Relaxed structures from a DFT study of interstitial Ga near the interface of amorphous SiO2 on amorphous InGaZnO4 (model 2)

They can include metastable forms and reference structures, such as a clean host or a free molecule. Learned potentials proposed many of the starting structures, and made any amorphous part.

A periodic cell (Ga21In20O150Si35Zn20, charge +2, net moment 1 μB), relaxed in r2SCAN:
246
Lattice="11 0 0 0 11 0 0 0 26.7144" pbc="T T T"
In 0.038 9.018 0.03
In 8.659 6.087 0.149
Zn 9.034 1.09 0.153
O 3.52 8.948 0.187
Zn 10.708 3.469 0.614
O 6.667 3.961 0.718
O 6.734 6.951 0.838
O 6.835 9.528 0.904
Zn 5.953 0.22 0.992
O 9.769 10.505 0.974
Ga 2.548 10.486 1.104
Ga 4.894 4.445 1.238
Zn 2.669 7.466 1.217
O 9.791 7.714 1.252
O 4.17 6.06 1.64
O 4.246 0.079 1.728
O 9.428 2.382 1.668
Zn 2.296 2.547 1.7
O 1.414 9.157 1.806
O 1.646 0.847 2.135
O 1.027 4.019 2.051
O 9.076 5.268 2.064
In 8.562 9.253 2.269
Zn 10.535 0.764 2.439
Zn 10.839 6.517 2.372
O 3.873 3.468 2.451
In 7.898 3.449 2.618
In 5.788 7.015 2.747
O 1.695 6.808 2.85
O 6.576 1.99 3.287
Ga 4.576 10.343 3.434
In 2.923 5.215 3.472
O 7.656 7.722 3.525
O 8.938 10.878 3.519
O 6.703 5.165 3.575
Ga 1.667 8.602 3.63
O 3.568 8.825 3.657
Ga 8.539 5.98 3.821
O 6.369 10.218 3.758
In 0.018 3.667 3.851
Zn 4.814 2.404 3.973
O 0.138 1.669 4.193
Zn 1.876 0.824 4.293
O 10.22 6.611 4.319
O 3.849 0.717 4.441
Ga 7.35 0.714 4.442
O 9.062 4.074 4.396
O 4.467 6.447 4.379
O 0.921 10.033 4.601
O 1.525 4.643 5.081
Zn 10.057 0.112 5.158
O 4.282 3.884 5.154
Zn 6.921 8.76 5.176
Ga 5.708 5.219 5.291
O 1.796 7.79 5.483
Ga 3.713 7.838 5.512
O 8.629 1.407 5.644
O 5.056 9.092 5.977
O 6.648 6.787 6.082
O 8.379 9.63 6.101
O 6.164 1.04 6.203
Ga 2.707 3.617 6.179
In 0.218 6.363 6.185
O 2.349 1.799 6.27
O 6.879 4.232 6.403
In 4.295 0.136 6.514
In 9.038 3.298 6.458
Ga 1.078 9.511 6.457
O 10.984 0.005 6.914
O 9.465 5.348 7.006
O 3.997 6.699 6.999
O 2.712 9.863 7.215
Zn 7.907 0.413 7.3
Ga 7.679 5.82 7.309
Ga 0.869 1.512 7.438
Zn 6.232 2.658 7.394
O 10.947 3.106 7.403
O 10.878 8.323 7.418
Zn 5.588 7.779 7.505
Ga 9.051 8.857 7.611
O 2.918 4.14 7.893
O 8.09 2.303 8.144
O 1.078 6.07 8.176
O 8.178 7.416 8.337
Ga 3 6.009 8.368
O 4.425 0.642 8.58
Zn 0.157 4.445 8.845
O 8.376 10.15 8.791
Zn 3.368 2.509 8.887
O 7.199 5.238 9.047
O 1.686 1.453 9.077
O 5.425 3.053 9.07
O 5.417 8.764 9.059
Ga 0.674 7.837 9.236
In 3.537 9.735 9.168
O 2.58 7.749 9.504
O 4.205 5.79 9.799
Ga 8.716 6.177 9.804
Ga 8.62 2.7 9.859
Ga 5.674 4.661 9.941
O 0.52 9.599 10.016
O 10 1.512 10.123
Zn 9.823 10.575 10.061
O 9.499 4.392 10.16
O 10.319 7.091 10.199
In 7.008 8.937 10.353
In 5.246 1.332 10.494
Ga 0.725 1.977 10.535
O 1.042 3.832 10.771
O 3.65 2.634 10.859
O 7.374 2.141 11.122
Ga 3.737 7.088 11.143
O 3.503 10.613 11.056
O 7.888 7.109 11.178
O 6.092 10.625 11.341
O 8.725 9.738 11.536
Ga 2.733 3.937 11.664
In 1.578 10.119 11.745
O 5.924 4.744 11.76
Zn 10.56 4.662 11.941
O 5.335 7.884 11.871
O 0.923 1.108 12.114
O 3.013 5.694 12.235
O 2.726 8.274 12.247
In 9.665 7.948 12.256
In 7.618 0.386 12.496
Zn 6.949 3.392 12.685
O 10.809 6.312 12.813
In 6.71 6.411 12.796
In 4.402 9.654 12.784
Zn 1.491 7.053 13.172
O 0.324 9.064 13.294
O 2.561 3.438 13.425
O 6.177 1.854 13.492
O 8.108 4.75 13.517
O 10.355 3.475 13.611
O 9.024 0.766 13.845
O 8.184 7.591 13.834
O 2.463 10.481 13.796
In 0.951 2.102 13.92
O 5.649 10.49 14.192
In 3.473 5.068 14.284
O 5.287 6.215 14.414
Si 1.153 9.855 14.488
Si 9.189 4.116 14.582
Si 5.629 1.006 14.776
O 0.188 0.077 14.997
Si 9.542 0.015 15.149
O 2.182 6.512 15.069
O 4.164 1.528 15.242
O 8.953 9.537 15.318
O 8.306 3.056 15.434
Si 8.184 8.131 15.362
O 4.041 8.239 15.614
O 9.869 5.044 15.744
Si 5.312 7.234 15.715
O 1.657 2.476 15.755
O 6.62 8.137 15.806
O 1.447 8.918 15.76
O 6.619 1.179 16.062
Si 2.534 7.769 16.055
Si 3.181 2.402 16.163
O 3.893 3.976 16.176
O 9.215 0.825 16.5
Si 8.005 1.891 16.509
O 8.922 7.283 16.503
O 5.098 6.221 16.962
Si 9.412 5.864 17.072
Si 4.659 4.748 17.447
O 2.557 7.504 17.633
O 3.19 1.923 17.693
O 5.921 3.897 17.902
O 8.219 5.117 17.872
O 8.004 2.468 18.019
O 10.563 6.155 18.17
O 0.752 0.777 18.429
Si 7.419 3.879 18.521
O 3.642 4.841 18.673
Si 2.031 1.759 18.801
O 1.417 3.187 19.248
Si 2.565 7.917 19.198
O 9.871 9.758 19.262
O 2.965 9.459 19.454
Si 10.846 0.047 19.571
Si 10.856 6.537 19.722
O 1.117 7.536 19.781
O 2.884 1.076 20.007
O 3.629 7.052 20.036
O 7.413 3.96 20.139
Si 3.796 5.463 20.168
O 9.884 1.113 20.354
O 0.135 5.141 20.52
O 9.683 7.405 20.457
Si 2.538 10.593 20.538
Si 1.269 3.984 20.646
Si 9.287 8.97 20.596
O 0.94 10.518 20.662
O 5.26 5.281 20.766
O 7.69 9.013 20.959
O 2.664 4.722 21.05
Si 6.463 4.417 21.366
Si 9.358 0.571 21.795
O 0.974 2.839 21.759
O 9.794 9.96 21.847
O 7.736 0.497 21.935
O 3.177 10.425 21.993
O 5.781 3.12 22.076
Si 7.23 9.955 22.222
O 5.64 9.797 22.348
O 7.216 5.294 22.477
O 9.992 1.528 22.938
Si 4.385 10.534 23.024
Si 0.442 2.23 23.139
O 4.866 1.028 23.411
Si 5.225 2.579 23.458
O 9.575 4.838 23.459
O 8.752 7.251 23.465
Si 8.219 5.723 23.66
O 7.835 9.639 23.711
O 1.325 1.125 23.968
O 3.827 3.3 23.973
O 0.56 3.447 24.212
O 0.889 6.01 24.212
Si 8.858 8.581 24.377
O 3.882 9.882 24.414
Si 10.795 4.832 24.489
O 6.356 2.907 24.616
O 3.216 7.32 24.778
O 10.307 9.064 24.824
O 7.648 5.492 25.147
Si 2.009 6.379 25.31
Si 3.997 8.615 25.387
Si 3.25 3.462 25.453
O 5.578 8.268 25.489
Si 1.154 1.171 25.587
O 2.698 4.929 25.805
O 8.156 8.155 25.83
O 10.758 1.768 26.146
O 2.318 2.295 26.137
O 10.326 4.889 26.064
Si 6.29 2.882 26.216
O 1.532 10.741 26.243
O 4.613 3.236 26.447
O 1.311 7.111 26.566
Si 6.728 8.264 26.589
O 6.969 1.483 26.702

A periodic cell (Ga21In20O150Si35Zn20, charge +3), relaxed in r2SCAN:
246
Lattice="11 0 0 0 11 0 0 0 26.7144" pbc="T T T"
O 1.405 7.002 0.007
O 6.996 1.445 0.089
In 8.561 6.13 0.121
In 0.095 9.041 0.075
Zn 8.967 1.008 0.195
O 3.513 9 0.24
Zn 10.546 3.39 0.529
O 6.736 3.953 0.706
O 6.725 7.094 0.865
O 6.931 9.656 1.013
O 9.81 10.478 1.029
O 9.892 7.611 1.237
Ga 2.562 10.525 1.184
Zn 2.856 7.531 1.331
Zn 6.126 0.394 1.502
Zn 0.294 6.17 1.542
Zn 2.215 2.616 1.614
Ga 5.08 4.375 1.564
O 9.401 2.349 1.74
O 4.229 6.018 1.679
O 4.263 0.05 1.833
O 0.869 4.125 1.921
O 1.41 9.17 1.854
O 8.997 5.251 1.995
O 1.637 0.909 2.173
In 8.656 9.163 2.28
Zn 10.538 0.736 2.459
O 3.749 3.435 2.506
In 7.878 3.461 2.652
O 1.732 6.743 2.805
In 5.863 6.912 2.76
O 6.524 1.831 3.159
O 6.236 4.796 3.255
In 2.968 5.231 3.516
O 7.72 7.578 3.53
Ga 4.506 10.248 3.505
O 8.897 10.803 3.538
Ga 9.007 6.15 3.645
Ga 1.511 8.473 3.662
O 3.484 8.748 3.669
In 0.018 3.639 3.78
O 6.323 10.12 3.784
Zn 4.749 2.335 3.96
O 0.102 1.669 4.196
Zn 1.846 0.794 4.317
O 9.101 4.265 4.344
O 4.514 6.458 4.386
O 10.429 6.938 4.382
Ga 7.312 0.636 4.461
O 3.825 0.658 4.499
O 0.872 9.999 4.609
O 1.508 4.598 5.011
Zn 10.019 0.088 5.16
O 4.229 3.845 5.158
Ga 5.658 5.148 5.248
Zn 6.923 8.698 5.211
O 1.804 7.769 5.515
Ga 3.697 7.837 5.512
O 8.611 1.466 5.559
O 6.611 6.75 6.016
O 5.04 9.074 5.985
O 8.351 9.656 6.099
O 6.168 1.021 6.165
O 2.286 1.784 6.246
Ga 2.64 3.592 6.176
In 0.206 6.401 6.231
O 6.888 4.198 6.291
In 9.05 3.317 6.427
In 4.305 0.101 6.544
Ga 1.056 9.522 6.467
O 10.939 0.013 6.91
O 9.45 5.352 6.959
O 3.982 6.663 6.979
Ga 7.67 5.826 7.236
O 2.686 9.869 7.226
Zn 7.922 0.435 7.298
Ga 0.832 1.511 7.445
Zn 6.234 2.662 7.358
O 10.941 3.124 7.384
O 10.863 8.344 7.433
Zn 5.561 7.73 7.514
Ga 9.034 8.876 7.617
O 2.876 4.135 7.877
O 8.088 2.312 8.103
O 1.054 6.06 8.176
O 8.141 7.415 8.269
Ga 2.975 6.008 8.361
O 4.417 0.64 8.578
O 8.357 10.162 8.785
Zn 3.352 2.511 8.876
Zn 0.154 4.432 8.871
O 5.405 3.06 9.015
O 7.173 5.232 8.964
O 5.394 8.764 9.036
O 1.67 1.457 9.068
In 3.514 9.732 9.184
Ga 0.649 7.852 9.25
O 2.551 7.746 9.487
Ga 8.597 2.692 9.843
O 4.194 5.802 9.777
Ga 8.673 6.173 9.763
Ga 5.66 4.664 9.901
O 0.482 9.603 10.03
O 9.987 1.512 10.081
O 9.463 4.389 10.137
Zn 9.778 10.576 10.091
O 10.267 7.098 10.156
In 6.952 8.929 10.374
In 5.244 1.352 10.487
Ga 0.704 1.966 10.533
O 3.655 2.659 10.835
O 1.016 3.825 10.756
O 7.346 2.126 11.096
Ga 3.723 7.077 11.146
O 7.851 7.095 11.143
O 3.468 10.618 11.056
O 6.05 10.629 11.329
O 8.675 9.726 11.539
Ga 2.708 3.931 11.66
O 5.943 4.742 11.709
In 1.549 10.117 11.753
Zn 10.519 4.646 11.941
O 5.319 7.892 11.861
O 0.893 1.108 12.113
O 3.007 5.682 12.226
In 9.636 7.94 12.237
O 2.706 8.267 12.233
In 7.548 0.359 12.535
Zn 6.947 3.392 12.666
O 10.798 6.314 12.763
In 6.693 6.399 12.787
In 4.363 9.654 12.795
Zn 1.467 7.055 13.176
O 0.304 9.052 13.289
O 2.531 3.429 13.413
O 6.139 1.882 13.484
O 8.097 4.747 13.506
O 10.337 3.481 13.611
O 8.999 0.765 13.826
O 8.17 7.577 13.814
O 2.44 10.47 13.794
In 0.922 2.098 13.927
O 5.65 10.518 14.158
In 3.441 5.054 14.29
O 5.261 6.2 14.39
Si 1.125 9.848 14.487
Si 9.171 4.121 14.587
Si 5.603 1.029 14.773
O 0.161 0.076 14.98
Si 9.513 0.012 15.134
O 2.15 6.508 15.056
O 4.133 1.525 15.246
Si 8.161 8.123 15.344
O 8.928 9.531 15.287
O 8.291 3.056 15.431
O 4.015 8.231 15.574
O 9.847 5.054 15.746
Si 5.287 7.226 15.689
O 1.635 2.481 15.755
O 6.59 8.137 15.762
O 1.421 8.912 15.757
Si 2.513 7.765 16.044
O 6.596 1.191 16.052
Si 3.155 2.405 16.174
O 3.868 3.979 16.179
O 9.187 0.816 16.486
Si 7.986 1.893 16.509
O 8.883 7.281 16.497
O 5.075 6.222 16.941
Si 9.39 5.872 17.08
Si 4.648 4.751 17.446
O 2.557 7.5 17.619
O 3.169 1.944 17.706
O 5.916 3.899 17.88
O 8.212 5.112 17.887
O 7.991 2.463 18.019
O 10.538 6.185 18.177
O 0.745 0.796 18.451
Si 7.403 3.873 18.525
O 3.653 4.844 18.689
Si 2.024 1.776 18.828
Si 2.569 7.926 19.183
O 1.412 3.196 19.297
O 9.857 9.789 19.299
O 2.963 9.473 19.424
Si 10.85 0.064 19.602
Si 10.851 6.562 19.728
O 1.123 7.548 19.77
O 2.889 1.086 20.02
O 3.641 7.071 20.021
O 7.379 3.942 20.143
Si 3.802 5.483 20.179
O 9.909 1.146 20.392
O 0.128 5.167 20.53
O 9.695 7.433 20.486
Si 2.552 10.593 20.528
Si 9.293 8.995 20.639
Si 1.267 4.019 20.679
O 0.955 10.519 20.674
O 5.256 5.297 20.803
O 7.703 9.028 21.034
O 2.661 4.762 21.067
Si 6.47 4.437 21.386
Si 9.364 0.601 21.823
O 0.976 2.91 21.834
O 9.81 9.994 21.883
O 7.74 0.528 21.954
O 3.221 10.403 21.966
O 5.804 3.169 22.161
Si 7.253 9.989 22.285
O 7.284 5.336 22.44
O 5.673 9.779 22.458
O 9.99 1.556 22.976
Si 4.383 10.532 23.043
Si 0.431 2.268 23.19
O 4.861 1.031 23.413
Si 5.25 2.571 23.519
O 9.632 4.963 23.496
O 8.738 7.341 23.488
Si 8.239 5.799 23.644
O 7.902 9.744 23.778
O 1.325 1.159 24.015
O 3.867 3.28 24.09
O 0.5 3.454 24.306
O 0.987 6.012 24.32
Si 8.89 8.647 24.423
O 3.799 9.891 24.415
Si 10.828 4.89 24.541
O 6.377 2.851 24.694
O 3.294 7.314 24.923
O 10.365 9.054 24.879
O 7.626 5.55 25.113
Si 2.121 6.325 25.419
Si 4.013 8.687 25.441
Si 1.143 1.172 25.627
Si 3.336 3.423 25.585
O 5.615 8.478 25.552
O 2.781 4.891 25.917
O 8.176 8.245 25.886
O 10.335 4.967 26.127
O 10.711 1.706 26.183
O 2.282 2.313 26.215
Si 6.292 2.819 26.29
O 1.547 10.758 26.303
O 4.642 3.122 26.602
Si 6.758 8.446 26.654

A periodic cell (Ga21In20O150Si35Zn20, charge +3), relaxed in r2SCAN:
246
Lattice="11 0 0 0 11 0 0 0 26.7144" pbc="T T T"
In 0.066 9.025 0.044
O 7.003 1.512 0.051
In 8.637 6.132 0.138
Zn 9.027 1.068 0.154
O 3.518 8.964 0.217
Zn 10.663 3.475 0.595
O 6.626 3.98 0.733
O 6.725 7.049 0.87
O 6.879 9.63 0.96
O 9.796 10.504 1.002
Ga 2.58 10.502 1.121
Ga 4.843 4.434 1.203
Zn 2.681 7.485 1.229
O 9.81 7.709 1.271
Zn 6.113 0.387 1.375
O 4.184 6.058 1.647
O 9.428 2.379 1.688
Zn 2.252 2.563 1.661
O 4.271 0.078 1.773
O 1.427 9.17 1.829
O 9.039 5.265 2.04
O 0.992 4.04 2.05
O 1.662 0.858 2.155
Zn 10.867 6.466 2.326
In 8.587 9.227 2.277
Zn 10.545 0.752 2.433
O 3.834 3.474 2.438
In 7.872 3.432 2.587
O 1.709 6.793 2.842
In 5.818 6.945 2.751
O 6.536 1.885 3.161
In 2.925 5.209 3.478
O 7.649 7.69 3.543
Ga 4.536 10.319 3.462
O 8.906 10.857 3.528
O 6.698 5.119 3.581
Ga 1.653 8.586 3.636
O 3.556 8.793 3.671
In 10.991 3.647 3.836
Ga 8.551 5.948 3.809
O 6.339 10.196 3.757
Zn 4.785 2.377 3.941
O 0.115 1.654 4.184
Zn 1.859 0.82 4.306
O 10.245 6.551 4.282
O 9.036 4.043 4.368
O 4.484 6.446 4.362
O 3.834 0.706 4.464
Ga 7.323 0.683 4.46
O 0.909 10.019 4.606
O 1.519 4.614 5.044
O 4.255 3.878 5.111
Zn 10.037 0.106 5.153
Zn 6.916 8.74 5.191
Ga 5.689 5.206 5.302
O 1.785 7.765 5.471
Ga 3.703 7.832 5.51
O 8.609 1.413 5.627
O 5.05 9.081 5.974
O 6.628 6.775 6.076
O 8.37 9.627 6.098
O 6.15 1.046 6.162
O 2.312 1.797 6.247
Ga 2.687 3.605 6.168
In 0.203 6.362 6.18
O 6.855 4.215 6.398
In 4.296 0.118 6.523
In 9.02 3.298 6.455
Ga 1.061 9.516 6.463
O 10.964 0.011 6.905
O 9.434 5.355 6.928
O 3.993 6.667 6.97
O 2.705 9.844 7.201
Zn 7.931 0.416 7.31
Ga 7.665 5.817 7.303
Ga 0.843 1.521 7.435
Zn 6.223 2.641 7.4
O 10.935 3.123 7.383
O 10.864 8.318 7.399
Zn 5.57 7.759 7.511
Ga 9.037 8.852 7.616
O 2.924 4.136 7.87
O 8.083 2.296 8.136
O 1.062 6.047 8.146
O 8.167 7.402 8.321
Ga 2.987 6.01 8.357
O 4.418 0.635 8.569
O 8.369 10.146 8.786
Zn 3.361 2.51 8.884
Zn 0.166 4.429 8.87
O 7.194 5.223 9.032
O 1.677 1.462 9.061
O 5.412 3.045 9.065
O 5.403 8.759 9.05
Ga 0.66 7.837 9.232
In 3.52 9.727 9.171
O 2.561 7.735 9.465
O 4.205 5.797 9.779
Ga 8.703 6.165 9.805
Ga 8.61 2.686 9.864
Ga 5.667 4.655 9.936
O 0.508 9.598 10.001
O 10 1.503 10.091
O 9.489 4.38 10.148
Zn 9.799 10.566 10.081
O 10.304 7.085 10.175
In 6.973 8.918 10.379
In 5.234 1.331 10.504
Ga 0.719 1.965 10.533
O 1.032 3.825 10.757
O 3.637 2.631 10.851
O 3.485 10.611 11.047
O 7.361 2.125 11.118
Ga 3.742 7.069 11.146
O 7.876 7.093 11.175
O 6.068 10.619 11.336
O 8.698 9.724 11.538
Ga 2.719 3.928 11.668
O 5.924 4.737 11.748
In 1.561 10.11 11.741
Zn 10.543 4.644 11.95
O 5.334 7.883 11.866
O 0.91 1.101 12.111
O 3.017 5.681 12.231
O 2.717 8.263 12.218
In 9.65 7.939 12.261
In 7.575 0.363 12.526
Zn 6.948 3.385 12.684
O 10.808 6.308 12.785
In 6.705 6.395 12.806
In 4.378 9.647 12.792
Zn 1.486 7.045 13.171
O 0.318 9.053 13.282
O 2.538 3.431 13.422
O 6.15 1.862 13.488
O 8.106 4.744 13.509
O 10.345 3.473 13.614
O 9.014 0.763 13.832
O 8.178 7.58 13.832
O 2.455 10.461 13.787
In 0.932 2.093 13.927
O 5.653 10.499 14.17
In 3.457 5.051 14.297
O 5.271 6.205 14.405
Si 1.14 9.845 14.483
Si 9.18 4.116 14.588
Si 5.614 1.011 14.778
O 0.176 0.072 14.98
Si 9.528 0.013 15.14
O 2.167 6.507 15.058
O 4.146 1.515 15.249
O 8.939 9.534 15.3
O 8.295 3.054 15.432
Si 8.171 8.127 15.36
O 4.025 8.232 15.594
O 9.856 5.051 15.744
Si 5.296 7.227 15.707
O 1.645 2.471 15.756
O 6.602 8.134 15.787
O 1.43 8.909 15.753
Si 2.521 7.763 16.05
O 6.61 1.179 16.056
Si 3.166 2.394 16.174
O 3.881 3.968 16.181
O 9.205 0.822 16.49
Si 7.995 1.891 16.512
O 8.904 7.284 16.506
O 5.081 6.217 16.953
Si 9.401 5.867 17.078
Si 4.65 4.744 17.452
O 2.551 7.5 17.627
O 3.174 1.924 17.704
O 5.916 3.896 17.898
O 8.212 5.113 17.875
O 7.996 2.465 18.021
O 10.548 6.166 18.177
O 0.736 0.787 18.443
Si 7.411 3.877 18.526
O 3.642 4.839 18.683
Si 2.017 1.765 18.817
Si 2.559 7.921 19.192
O 1.409 3.193 19.267
O 9.85 9.773 19.282
O 2.954 9.466 19.44
Si 10.835 0.054 19.588
Si 10.847 6.549 19.729
O 1.112 7.542 19.777
O 2.872 1.08 20.02
O 3.627 7.06 20.029
O 7.401 3.963 20.144
Si 3.792 5.472 20.175
O 9.884 1.127 20.379
O 0.127 5.153 20.529
O 9.681 7.417 20.475
Si 2.531 10.59 20.535
Si 9.279 8.98 20.619
Si 1.263 4 20.659
O 0.933 10.514 20.669
O 5.254 5.291 20.786
O 7.686 9.016 20.998
O 2.658 4.738 21.06
Si 6.461 4.427 21.375
Si 9.351 0.582 21.814
O 0.967 2.867 21.787
O 9.789 9.972 21.871
O 7.728 0.509 21.957
O 3.179 10.41 21.984
O 5.785 3.131 22.096
Si 7.228 9.967 22.253
O 5.642 9.79 22.4
O 7.222 5.303 22.487
O 9.984 1.54 22.962
Si 4.368 10.531 23.033
Si 0.432 2.246 23.156
O 4.842 1.031 23.415
Si 5.219 2.574 23.465
O 9.581 4.871 23.481
O 8.74 7.273 23.506
Si 8.213 5.74 23.673
O 7.846 9.672 23.746
O 1.32 1.137 23.986
O 3.822 3.303 23.984
O 0.548 3.453 24.248
O 0.921 6.011 24.237
Si 8.861 8.609 24.404
O 3.832 9.89 24.419
Si 10.802 4.854 24.505
O 6.349 2.884 24.637
O 3.26 7.314 24.839
O 10.319 9.073 24.852
O 7.632 5.502 25.162
Si 2.035 6.38 25.339
Si 4.005 8.649 25.412
Si 3.242 3.455 25.458
O 5.597 8.376 25.526
Si 1.144 1.171 25.6
O 2.718 4.926 25.848
O 8.162 8.201 25.874
O 10.322 4.925 26.081
O 10.746 1.761 26.169
O 2.295 2.308 26.163
Si 6.289 2.869 26.232
O 1.537 10.752 26.272
O 4.601 3.205 26.458
O 1.321 7.108 26.592
Si 6.737 8.382 26.633

A periodic cell (Ga21In20O150Si35Zn20, charge +3), relaxed in r2SCAN:
246
Lattice="11 0 0 0 11 0 0 0 26.7144" pbc="T T T"
In 0.04 9.042 0.05
Zn 9.081 1.225 0.212
O 3.547 8.938 0.179
In 8.538 6.1 0.253
Zn 5.914 0.29 0.733
Zn 10.811 3.556 0.65
O 6.848 4.054 0.692
O 6.742 9.582 0.831
O 6.569 7.005 0.862
O 9.761 10.577 0.951
Ga 2.584 10.468 1.089
Zn 2.672 7.42 1.183
O 9.752 7.793 1.282
O 4.278 0.183 1.63
Zn 2.388 2.495 1.643
Ga 5.159 4.502 1.558
O 4.083 6.023 1.697
O 9.55 2.509 1.807
O 1.474 9.145 1.822
O 1.127 3.995 2.138
O 1.685 0.828 2.161
O 8.986 5.432 2.245
In 8.48 9.344 2.182
Zn 10.602 0.728 2.442
O 3.898 3.402 2.437
Zn 10.757 6.689 2.493
In 7.926 3.535 2.659
In 5.552 7.194 2.767
O 1.658 6.791 2.876
O 6.243 4.909 3.161
O 3.87 8.704 3.309
Ga 4.67 10.37 3.283
O 6.63 2.045 3.35
In 2.838 5.124 3.395
O 7.519 7.814 3.358
O 8.984 10.892 3.495
Ga 1.894 8.537 3.61
O 6.426 10.269 3.732
In 10.939 3.563 3.798
Zn 4.791 2.317 3.9
Ga 8.488 6.193 4.017
O 0.161 1.597 4.243
Zn 1.914 0.784 4.282
O 3.891 0.598 4.422
Ga 7.407 0.739 4.426
O 10.192 6.795 4.431
O 9.056 4.131 4.475
O 4.436 6.35 4.455
O 1.136 9.938 4.576
O 4.206 3.774 5.087
O 1.457 4.593 5.071
Ga 5.711 4.998 5.052
Zn 6.999 8.79 5.078
Zn 10.046 0.033 5.173
O 7.147 6.367 5.364
O 1.987 7.707 5.506
O 8.661 1.39 5.664
Ga 3.843 7.634 5.716
O 5.19 8.928 5.978
O 8.473 9.645 5.996
O 6.202 0.947 6.237
Ga 2.672 3.57 6.151
In 0.238 6.294 6.181
O 2.377 1.743 6.256
O 6.759 4.132 6.377
Ga 1.154 9.434 6.409
In 4.342 0.053 6.502
In 9.064 3.252 6.494
O 0.058 10.922 6.863
O 9.474 5.293 7.116
Ga 7.645 5.735 7.116
O 4.3 6.626 7.191
O 2.789 9.769 7.201
Zn 7.929 0.359 7.3
O 10.881 8.257 7.323
Ga 0.895 1.444 7.411
Zn 6.212 2.572 7.416
O 10.977 3.043 7.409
Ga 9.021 8.767 7.518
Zn 5.777 7.901 7.667
O 7.703 7.497 7.813
O 2.952 4.114 7.855
O 8.086 2.257 8.155
O 1.121 6.016 8.153
Ga 3.058 5.97 8.4
O 4.412 0.631 8.571
O 8.386 10.036 8.737
Zn 0.157 4.399 8.835
Zn 3.366 2.478 8.855
O 7.167 5.266 8.94
O 1.696 1.369 9.061
O 5.447 3.016 9.1
Ga 0.637 7.768 9.176
O 5.317 8.811 9.219
In 3.45 9.761 9.209
O 2.545 7.705 9.492
Ga 8.633 5.993 9.828
O 10.02 7.186 9.796
Ga 8.609 2.588 9.884
Ga 5.684 4.642 9.919
O 4.177 5.73 9.879
Zn 9.782 10.49 10.03
O 10.011 1.424 10.08
O 0.469 9.486 10.063
O 9.449 4.298 10.203
In 5.198 1.315 10.522
Ga 0.731 1.92 10.51
In 6.901 8.913 10.498
O 1.014 3.79 10.728
O 3.602 2.627 10.831
O 3.445 10.637 11.087
O 7.364 2.075 11.153
O 7.846 7.043 11.15
Ga 3.735 7.078 11.178
O 6.018 10.631 11.434
O 8.65 9.722 11.545
Ga 2.706 3.944 11.642
O 5.988 4.718 11.722
In 1.532 10.087 11.768
O 5.337 7.872 11.942
Zn 10.531 4.566 11.962
O 0.874 1.078 12.111
In 9.613 7.954 12.2
O 2.987 5.687 12.261
O 2.728 8.28 12.252
O 10.87 6.361 12.447
In 7.551 0.372 12.58
Zn 6.959 3.365 12.694
In 6.7 6.364 12.83
In 4.353 9.668 12.842
Zn 1.469 7.052 13.175
O 0.297 9.012 13.318
O 2.522 3.414 13.393
O 6.131 1.881 13.536
O 8.116 4.725 13.526
O 10.37 3.492 13.643
O 8.213 7.541 13.817
O 2.411 10.474 13.815
O 9.012 0.791 13.852
In 0.946 2.062 13.92
O 5.623 10.515 14.232
In 3.411 5.028 14.31
O 5.251 6.144 14.413
Si 1.107 9.832 14.511
Si 9.184 4.109 14.615
Si 5.588 1.032 14.824
O 0.145 0.057 15.009
O 2.115 6.499 15.06
Si 9.498 0.018 15.161
O 4.114 1.527 15.285
Si 8.163 8.115 15.338
O 8.882 9.545 15.264
O 8.317 3.044 15.464
O 4.003 8.195 15.564
O 9.847 5.077 15.749
Si 5.277 7.192 15.692
O 6.586 8.098 15.729
O 1.619 2.495 15.751
O 1.414 8.903 15.779
O 6.582 1.212 16.101
Si 2.501 7.749 16.056
Si 3.13 2.409 16.203
O 3.848 3.979 16.204
O 9.166 0.798 16.524
O 8.897 7.307 16.506
Si 7.983 1.895 16.552
O 5.072 6.216 16.964
Si 9.377 5.885 17.089
Si 4.627 4.751 17.475
O 2.557 7.507 17.633
O 3.122 1.949 17.732
O 5.889 3.895 17.923
O 8.17 5.131 17.856
O 7.991 2.487 18.052
O 10.514 6.172 18.197
O 0.694 0.818 18.474
Si 7.389 3.899 18.543
O 3.612 4.861 18.697
Si 1.975 1.792 18.855
Si 2.54 7.944 19.198
O 1.373 3.219 19.311
O 9.812 9.804 19.309
O 2.94 9.488 19.45
Si 10.807 0.073 19.623
Si 10.822 6.575 19.744
O 1.081 7.577 19.759
O 2.838 1.101 20.045
O 3.594 7.082 20.048
O 7.392 4.006 20.158
Si 3.769 5.495 20.19
O 9.877 1.146 20.436
O 9.655 7.44 20.485
O 0.112 5.193 20.558
Si 9.253 9.002 20.647
Si 2.511 10.605 20.553
Si 1.239 4.033 20.701
O 0.914 10.51 20.68
O 5.24 5.323 20.773
O 7.661 9.044 21.023
O 2.644 4.761 21.084
Si 6.431 4.452 21.385
O 0.94 2.916 21.84
Si 9.354 0.588 21.872
O 9.778 9.974 21.904
O 7.733 0.527 22.017
O 3.156 10.441 22.005
O 5.741 3.151 22.077
Si 7.21 9.988 22.287
O 5.619 9.851 22.4
O 7.165 5.32 22.516
O 10.002 1.527 23.023
Si 4.351 10.589 23.045
Si 0.425 2.282 23.213
O 4.814 1.088 23.441
Si 5.216 2.63 23.482
O 9.497 4.838 23.54
O 8.71 7.261 23.512
Si 8.153 5.744 23.713
O 7.803 9.653 23.778
O 1.36 1.207 24.03
O 3.862 3.386 24.051
O 0.482 3.476 24.313
O 0.811 6.033 24.251
Si 8.822 8.584 24.431
O 3.843 9.941 24.439
O 6.383 2.945 24.605
Si 10.719 4.865 24.564
O 3.147 7.364 24.741
O 10.271 9.068 24.871
O 7.573 5.524 25.202
Si 1.964 6.412 25.307
O 5.546 8.266 25.405
Si 3.965 8.632 25.352
Si 1.226 1.242 25.647
Si 3.349 3.564 25.553
O 2.663 4.987 25.837
O 8.111 8.141 25.883
O 2.422 2.345 26.205
Si 6.36 3.024 26.205
O 10.251 4.946 26.15
O 10.857 1.843 26.28
O 1.558 10.781 26.263
O 4.72 3.392 26.522
O 1.282 7.156 26.57
Si 6.641 8.273 26.56
O 7.045 1.603 26.702
